Within r2SCAN+rVV10, As4Te4 (C2/c) (no spin) is found to have a cell volume per atom of 31.1 Å³ per atom. Within PBEsol, Fe₆ScSi₆ (P6/mmm) is found to have a compression modulus of 204 GPa.